Q: What does HSE06 give for Ti substituting for Ca in Ca2MgCu4Si3 (space group C222) (1 in 6)?
A: The substitution energy is 1.04 eV.